Simulation summary

Crystal, Symmetry, Theory, Result
cubic Zn3MnTe4, "P-43m, no. 215", HSE, computed minimum direct band gap 2.34 eV; computed fundamental gap including spin–orbit effects 2.15 eV
MgNiSb, Pnma, r²SCAN, density of states at the Fermi energy including spin-orbit interaction 0.47 per eV per atom
monoclinic Na2Cu2NpSe4, "C2/m, no. 12", r²SCAN, conduction-band effective mass 4.40 m_0
hexagonal Nb2Fe3Sn, "P6_3/mmc, no. 194", r²SCAN, largest spin magnetic moment in an atom-centered sphere 2.63 μ_B; total energy of the lowest non-AM ordering minus that of the lowest AM ordering -249 meV per magnetic atom
orthorhombic MgZnPtO4, "Imma, no. 74", HSE, computed bandgap energy 2.70 eV
monoclinic Ba2TeSe4, "P2_1/m, no. 11", r2SCAN+rVV10, DOS effective mass md* of the conduction band 0.54 m_0; effective conduction band density of states (300 K) 1e+19 cm^-3; energy of the next conduction band above the lowest one 0.39 eV; effective mass (holes) 0.97 m_0; hole DOS mass mdh 2.3 m_0; hole effective density of states (Nv) at 300 K 8.7e+19 cm^-3
tetragonal ScHf2Zn, "I4/mmm, no. 139", r²SCAN, volume per atom 20.4 Å3/atom
Sr3TeO6, R-3, r²SCAN, B/G ratio 2.56; longitudinal elastic wave velocity (vl) 5.47 km/s; transverse wave speed cT 2.77 km/s; average elastic wave velocity vm 3.11 km/s; ΘD 375 K; glass limit of κ_lat 1.0 W/(m·K)